Computed values

the ligand substitution [Ga(H₂O)₆]³⁺ + C₅HF₆O₂⁻ → [Ga(C₅HF₆O₂)(H₂O)₄]²⁺ + 2 H₂O in water (ligand, in any protonation state: hexafluoroacetylacetonate) was studied in r²SCAN-D4/SMD//B3LYP-D4 with 12 explicit outer waters (remark: the same calculation in ωB97M-V/SMD missed its lab check; the method's mean absolute error on like measurements is 1.9 log units), where its common logarithm of the equilibrium binding constant at 25 °C equals 1.5. N occupying the oxygen site in amorphous 2:2:1 In-Ga-Zn oxide (O site originally coordinated by three In atoms at 2.05, 2.07 and 2.14 Å) was studied in hybrid DFT (HSE06) (remark: a learned potential made the glass; not checked against measurements, and a related check on crystals missed; a single hole may be bound too weakly; one site in one model), where its (+1/0) charge transition level below the CBM equals 0.50 eV, its (0/-1) charge transition level below the CBM equals 0.80 eV, its (+1/0) charge transition level above the VBM equals 1.89 eV and its (0/-1) charge transition level above the VBM equals 1.58 eV. Within RPBE//rev-vdW-DF2, AlBrI₂ adsorbate on Al₃Ti(110), Al-terminated (remark: the same calculation in rev-vdW-DF2 missed its lab check) is found to have an energy of adsorption (negative = exothermic) of -1.34 eV and an energy of formation from Al(s), HBr(g), HI(g) and H₂(g) of -4.09 eV. Within r²SCAN-D4//ωB97X-D3(BJ), the gas-phase dissociation MoF4Cl2 → MoF4Cl + Cl (remark: not checked against measurements) is found to have a BDE(0 K) of 2.28 eV. Within RPBE + harmonic transition-state theory on rescaled r²SCAN geometries and vibrations, oxygen interstitial migration in hexagonal titanium (Ti) [No. 194] (highest-D direction, nearly independent of orientation) (remark: the same calculation in r2SCAN missed its lab check on diffusivities) is found to have a base-10 logarithm of the diffusivity D (m²/s) at 100 °C of -32.0, a base-10 logarithm of the diffusivity D (m²/s) at 400 °C of -20.5, a base-10 logarithm of the diffusivity D (m²/s) at 800 °C of -15.1, an Arrhenius activation energy Ea of diffusion at 400 °C of 1.92 eV and a log10 of the diffusion pre-exponential factor D0 (m²/s) at 400 °C of -6.1. The reaction HCl(g) → HCl(surface, split or whole) on initially bare bixbyite Y₂O₃(111) surface at an adsorbed HCl coverage of 1.5 nm⁻² (surface area of 1.94 nm² per cell) was studied in HSE06//r²SCAN+rVV10 (remark: not checked against measurements), where its coverage-averaged reaction energy, 0 → this coverage equals -3.10 eV and its mean energy change of the reaction on going from 0.5 nm⁻² to this coverage equals -3.04 eV. Within RPBE//rev-vdW-DF2, BH₂N(C(CH₃)(NCH₃))(CH₃)* → Me-amd* + BH₂* on the Ir(111) surface (Me-amd: N,N'-dimethylacetamidinate) (remark: not checked against measurements; a bond is so stretched that an adsorbate may be little more than its pieces) is found to have an energy of reaction with all species adsorbed separately of -0.16 eV. Within r²SCAN+rVV10, the reaction Hf(NMe2)4 → C8H23HfN4* + H* (by C-H scission; Hf(NMe2)4 = tetrakis(dimethylamido)hafnium) at a full inhibitor layer of trimethoxy(propyl)silane (bound by Si(nPr)(OMe)3 → SiC5H13O2* + CH2O* + ½ H2; 2.0 per nm²), less one molecule per cell, on Mo (110), bare (A = 1.54 nm² per cell) (remark: not checked against measurements) is found to have an ETS relative to the separated reactants of -0.63 eV, an activation barrier relative to the adsorbed state of 0.31 eV, an increase in TS energy caused by the inhibitor, relative to the uninhibited surface, each at its best site of 2.61 eV and an adsorbed-product state energy with respect to the isolated reactants of -1.75 eV. Within rev-vdW-DF2, Co(iPr-dad)2 adsorbed on Si-terminated CoSi2(111) precovered with 4.0 I per nm² (1.49 nm² cell, iPr-dad: 1,4-diisopropyl-1,4-diazabutadiene) is found to have a longest C-C bond length in the adsorbate of 1.53 Å, a longest Co-N bond length in the adsorbate of 1.92 Å and a longest C-N bond length in the adsorbate of 1.49 Å. Within RPBE//r²SCAN+rVV10, the reaction SiMe(NMe2)3 → C7H20N3Si* + H* (by C-H scission, with the H going to the surface's N; SiMe(NMe2)3 = tris(dimethylamino)(methyl)silane) on bare TiN(100) surface (A = 1.16 nm² per cell) (remark: r2SCAN+rVV10 missed its lab check on barriers) is found to have an activation barrier relative to the adsorbed state of 1.05 eV and an ETS relative to the separated reactants of 2.34 eV. Within transition-state theory on rev-vdW-DF2//r²SCAN+rVV10, the reaction O-[C4H12NSi]* + Ru(dmpd)2 → O-Ru(dmpd)* + [C4H12NSi]dmpd (Ru(dmpd)2 = bis(2,4-dimethylpentadienyl)ruthenium) at a full inhibitor layer of bis(dimethylamino)dimethylsilane (bound by SiMe2(NMe2)2 + H* → SiC4H12N* + C2H7N; 0.7 per nm²) on methylated amorphous SiO2 (a model of SiOCH), with 2.8 Si-CH3 and 1.4 OH per nm² (1.45 nm² cell, gas at 10 Pa) (remark: not checked against measurements; from a constrained structure, not a true saddle; one patch of a glass that a learned potential made; the final products' energy is unknown; the slab may have a lower form; with estimated vibrations) is found to have a log10 of the net turnover frequency in s⁻¹ at 150 °C, neglecting competing reactions of -50.4, a log10 of the net turnover frequency in s⁻¹ at 250 °C, neglecting competing reactions of -40.9 and a log10 of the net turnover frequency in s⁻¹ at 350 °C, neglecting competing reactions of -34.5. the reaction SiBr2I2* → SiBr2I* + I* on Si-terminated hexagonal MoSi2(10-11) was studied in RPBE//rev-vdW-DF2 (remark: the surface itself rearranges; no saddle, as the path falls straight to the products; the reactant is unbound in this method, so this means little), where its energy of the highest point on the proposed path relative to the adsorbed reactant equals 0.38 eV. Within DFT (r2SCAN), an ordered substitutional alloy with Be occupying 1/16 of the Si sites in elemental silicon (Si) [No. 227] (F4̄3m Si₁₅Be cell, zero net charge, [111] tensile loading, transverse and shear stresses relaxed) is found to have a transverse strain along [11̄0] at 1% tensile strain of -0.2 %, a transverse strain along [11̄0] at 2.5% tensile strain of -0.6 %, a transverse strain along [11̄0] at 5% tensile strain of -1.3 %, a transverse strain along [11̄0] at 7.5% tensile strain of -1.8 %, a transverse strain along [11̄0] at 10% tensile strain of -2.1 % and a transverse strain along [11̄0] at 12.5% tensile strain of -2.4 %. Within r²SCAN+rVV10, the reaction Si-H + H2O → Si-OH + H2 of one molecule with one Si-H bond in hydrogenated amorphous silicon carbide (SiC:H) with 42% H (modelled as Si40C44H60) (at one 1.49 Å bond picked for a low product, with the attacked Si bonded to 1 H and 3 C, and the leaving H to 1 Si, before the molecule comes) (remark: the glass is a bond-switching model) is found to have a net Bader charge of the silicon atom under attack of 2.74 e and a q_Bader(leaving H) of -0.67 e. The band of the rock of NH2 bonded to Al (mixed with the Al-N stretch of NH2 bonded to Al; motion of the slab's own bonds; 7 modes per cell) at the reacting site before the step N-H* + HfCl4 → N-HfCl3* + HCl on AlN(10-10), with one NH2 on each top Al and one H on each top N (0.9 nm² cell) was studied in r²SCAN+rVV10, where its intensity-weighted mean harmonic frequency equals 732 cm⁻¹ and its harmonic wavenumber after deuteration (H → D) equals 574 cm⁻¹. An O atom (neighbours Ga at 1.85 Å (which has 4 O), Zn at 1.91 Å (3 O), Zn at 2.06 Å (4 O), Zn at 2.08 Å (3 O); 3.04 Å from the defect) at an O vacancy (charge 0; the missing O was bonded to 1 Ga and 3 Zn; nearest metals Ga at 1.6 Å, Zn at 1.7 Å, Zn at 2.5 Å, Zn at 2.6 Å and Zn at 3.7 Å) in low-density non-crystalline InGaZnO₄ (mass density 5.24 g/cm³) (broadening = 1 eV, energy calibrated to expt. ZnO peak) was studied in r²SCAN with a full core hole (remark: not checked against measurements; a learned potential made the glass), where its maximum cross-section σ_max of the 1st of 4 O K-edge absorption peaks equals 0.75 Mb, its O K-edge absorption cross section at the 2nd of 4 peaks equals 1.31 Mb, its O K-edge XANES intensity at the top of peak 3 of 4 (as a cross section) equals 1.02 Mb and its photoabsorption cross-section σ at O K-edge peak 4 of 4 equals 0.46 Mb. Within LAK on r²SCAN geometries, an O atom (bonded to 3 In; 2.82 Å from the defect) at an O vacancy holding two H (charge 0; as two H on metals; the missing O was bonded to 3 In; nearest metals In at 1.9 Å, In at 2.2 Å, In at 2.3 Å, Zn at 2.9 Å and Zn at 3.2 Å) in amorphous In-Ga-Zn-O (In:Ga:Zn = 4:2:3) (remark: such values missed their lab check; a learned potential made the glass; the sign means little, as η is near 1) is found to have a ¹⁷O quadrupole coupling C_Q (eQV_zz/h) of 4.67 MHz. Within DD-PBE0 on HSE06 geometries, tin-site gallium (Ga_Sn) in rutile tin(IV) oxide [No. 136] (charge +1, spin 1, about C2v symmetry, nucleus: Sn with 6 O at 2.06 to 2.07 Å, 4.68 Å from the atom with the most spin, mean of 2 alike) is found to have a ∫(ρ↑ − ρ↓) dV over the atom's Voronoi cell of 0.000 electrons. Within r²SCAN-D4//ωB97X-D3(BJ), the gas-phase dissociative ionization e⁻ + AlCl(OH2) → Al(OH2) + Cl⁺ + 2 e⁻ (remark: not checked against measurements; a structure keeps a stray imaginary mode) is found to have a minimum energy thermochemically required for the reaction at 0 K of 18.15 eV. An As atom (bonded to 3 Ru of the surface) of reacted AsH3 (split into As (on Ru) and 3 × H (on Ru)) on bare (0001)-oriented ruthenium surface (adsorbed at an areal density of 0.99/nm²) was studied in PBEsol ΔSCF on r²SCAN+rVV10 geometries (remark: not checked against measurements; other products may be lower), where its work-function-corrected As 3d5/2 binding energy shift vs. As with 3 bonded H neighbours in AsH₃ vapour (Φ of the adsorbate-free surface added) equals -3.37 eV. Within r²SCAN + T-matrix and Boltzmann transport, O on As's site in zinc-blende GaAs [F-43m] (charge -1, O relaxed off the site, no free-carrier scattering, 1e20 defects/cm³) (remark: this method missed its lab check on dopants that give free carriers; the defect's scattering is probably a little low; rough, as a distortion around the defect is nearly unstable) is found to have a LTC at 300 K with a 20 nm boundary MFP of 4.82 W/(m K), a LTC at 300 K with a 100 nm boundary MFP of 8.04 W/(m K) and a LTC at 300 K with a 1000 nm boundary MFP of 10.7 W/(m K). Within RPBE on rescaled r²SCAN geometries, a free-standing 1.81 nm thick (111) film of RuAl [Pm-3m] (21 atomic layers, both faces Al-terminated, 300 K, current along [1-21]) (remark: not checked against measurements) is found to have a ballistic conductance per unit width of 18.7 G₀/nm, a conductance per unit cross-section in the ballistic limit of 0.790 ×10¹⁵ S/m², a (G_bal/A)/(G_bal/A)_bulk of 0.594 and a relative conductivity σ/σ_bulk (constant-τ approximation, same τ for both) of 0.347. An In atom (with a share of the trapped electrons; neighbours O at 2.16, 2.21, 2.33, 2.34 and 2.46 Å; nearest metal In at 2.84 Å; 3.48 Å from the defect) at interstitial H (charge -1; as a hydroxyl; nearest metals Zn at 2.5 Å, Zn at 2.6 Å, Zn at 2.6 Å, In at 2.9 Å and In at 2.9 Å) in amorphous In-Ga-Zn oxide (In:Ga:Zn = 5:1:3) was studied in DFT (r2SCAN) (remark: a learned potential made the glass; metals trap two of the electrons, and in HSE06 such forms are almost never as stable as charge +1; includes a lasting rearrangement of the glass), where its ns(defect) − ns(no defect) within the same atom's sphere equals 0.11. the reaction Zn(C2H5)* + RhCl(CO)2* → Zn(C2H5)Cl* + Rh(CO)2* on Rh(111) was studied in rev-vdW-DF2 (remark: this method missed its lab check; no saddle was found on the path; a reactant or product has no intact minimum), where its forward barrier on the proposed reaction coordinate, measured from the reactants adsorbed apart from each other equals 0.15 eV. H2O2 adsorbed on a free monolayer of MoS2, with one top S in 16 missing (coverage 0.72 per nm², reacted: split into O (on Mo) and OH2 (unbound), 1 O-O and 1 O-H bonds opened and 1 O-H bond formed) was studied in RPBE-D3//r²SCAN+rVV10 (remark: not checked against measurements; other products may be lower), where its reactive adsorption energy relative to the gas-phase molecule (negative = exothermic) equals -5.19 eV. Within PBEsol on HSE06 geometries, hafnium-site aluminum (Al_Hf) in monoclinic ordered Hf₀.₅Zr₀.₅O₂ [No. 7] (polar orthorhombic phase, Hf and Zr in alternate (001) planes, charge +1, spin 1, about C1 symmetry) (remark: a lower, rearranged state exists) is found to have a total spin population on the Al atoms of -0.01 electrons, a total spin population on the Hf atoms of -0.02 electrons, a total spin population on the O atoms of 2.05 electrons and a total spin population on the Zr atoms of -0.03 electrons. orthorhombic Bi₃Ba₂ [No. 71] (r²SCAN geometry, a < b < c setting) was studied in HSE06 + Boltzmann transport with a constant relaxation time (remark: the same calculation in r2SCAN missed its lab check on Hall coefficients for a constant mean free path; without dispersion, so weakly bound layers or chains may lie too far apart; a component's sign depends on the scattering that is assumed; so anisotropic that a polycrystal's value can lie far from the mean), where its ordinary RH at 295 K (H ∥ a, low-field limit, negative if electron-like) equals -2.98 ×10⁻¹⁰ m³/C, its ordinary Hall coefficient R0 at 295 K in a weak field parallel to b (negative for electron-like carriers) equals 7.32 ×10⁻¹⁰ m³/C, its ordinary Hall resistivity per unit field ρH/B at 295 K for weak B along c (negative for electron-like conduction) equals 4.39 ×10⁻¹⁰ m³/C and its directional mean of the ordinary Hall coefficient for ωcτ ≪ 1 at 295 K (RH < 0 for electrons) equals 2.91 ×10⁻¹⁰ m³/C. Within binary-encounter-Bethe (BEB) theory on Hartree-Fock orbitals with an ωB97M-V threshold, gaseous AlH2(NH3) (name: amminedihydridoaluminium) (remark: not checked against measurements) is found to have a k_ion (Maxwellian electrons, kBT = 2 eV) of 1.6e-15 m³/s, a k_ion (Maxwellian electrons, kBT = 3 eV) of 6.6e-15 m³/s, a k_ion (Maxwellian electrons, kBT = 5 eV) of 2.4e-14 m³/s and a k_ion (Maxwellian electrons, kBT = 10 eV) of 8.2e-14 m³/s. L12 Rh₃Ti ((001)-oriented single crystal, current in the (001) plane at 90° to [100], completely diffuse boundary scattering at the surfaces) was studied in r²SCAN + a Boltzmann size-effect model (remark: not checked against measurements; its bulk resistivity comes from a calculation that missed its lab check), where its resistivity of a 5 nm wide square wire at 295 K equals 25.5 μΩ cm, its resistivity of a 10 nm wide square wire at 295 K equals 18.8 μΩ cm and its resistivity of a 20 nm wide square wire at 295 K equals 15.3 μΩ cm. Within hybrid DFT (HSE06), Si on Zr's site in monoclinic ZrO2 [P21/c] (charge +1, spin 1/2, about C1 symmetry, nucleus: Zr with 7 O at 2.03 to 2.29 Å, 2.12 Å from the atom with the most spin) (remark: the isotropic part is numerically unsure by about 3 MHz; the isotropic part lacks core polarization) is found to have a ⁹¹Zr Fermi contact term A_iso of 10.6 MHz. Within DFT (r2SCAN), an extra O atom in amorphous WSi2 (mean over cells) (remark: not checked against measurements; a learned potential made the glass) is found to have a zero-point correction to the activation energy of permeation (from triplet O2 gas) of 0.01 eV. Carbon at an interstitial site (Cᵢ) in β-gallium sesquioxide [No. 12] (total magnetization (μB): 1 for q = +3, 0 for q = +2, metastable minimum for q = +2) was studied in hybrid DFT (HSE06) (remark: one charge is never the lowest (negative U)), where its mass-weighted atomic displacement between the relaxed +3 and +2 charge states equals 5.39 amu^½ Å and its largest shift in atomic position between the relaxed +3 and +2 charge states equals 0.63 Å.